First-principles data

amorphous HfO2 film surface with an areal OH density of 6.7/nm², reaction O-H* + Hf(NMe2)4 → O-Hf(NMe2)3* + HNMe2 (Hf(NMe2)4 = tetrakis(dimethylamido)hafnium) at a full inhibitor layer of imidazole (bound by imidazole + OH* → C3H3N2* + H2O; 3.3 per nm²), slab cell with a surface area of 1.19 nm² by rev-vdW-DF2//r²SCAN+rVV10 (remark: not checked against measurements; one patch of a glass that a learned potential made) → transition-state energy (relative to the separated reactants) -1.01 eV, shift of the transition-state energy by the inhibitor (inhibited less uninhibited surface, each at its best site) 0.66 eV, reaction energy (from the separated reactants to the adsorbed products) -1.49 eV, reaction energy (from the separated reactants to the separated products) -1.78 eV
amorphous SiO2 film surface with an areal OH density of 4.1/nm², hydridodimethylaluminium adsorbed, slab cell with a surface area of 1.45 nm² by transition-state theory on ωB97M-V//r²SCAN+rVV10 (remark: not checked against measurements; one patch of a glass that a learned potential made; the slab has a lower form) → Arrhenius activation energy of molecular desorption (250 °C) 1.17 eV, log10 of the rate constant of molecular desorption in s⁻¹ (150 °C) 4.2, log10 of the rate constant of molecular desorption in s⁻¹ (250 °C) 6.9, log10 of the rate constant of molecular desorption in s⁻¹ (350 °C) 8.7, log10 of the rate constant of molecular desorption in s⁻¹ (450 °C) 10.0
W(110)-(2×1)-O (0.5 ML, threefold hollow sites), tricarbonyl(trimethylenemethane)ruthenium adsorbed on a full inhibitor layer of aniline (bound by aniline → C6H6N* + ½ H2; 3.5 per nm²), slab cell with a surface area of 1.70 nm² by r²SCAN+rVV10 (remark: not checked against measurements) → molecular adsorption energy (negative if bound) -0.47 eV
TiN(111), with a full layer of O in the places of the next N, and H on one O in three, tetrakis(tert-butoxo)hafnium adsorbed, 1.62 nm² cell, gas at 10 Pa by transition-state theory on r²SCAN+rVV10 (remark: not checked against measurements; a lower, reacted state exists) → log10 of the equilibrium fractional coverage by the intact molecule, ignoring reactions (250 °C) -6.1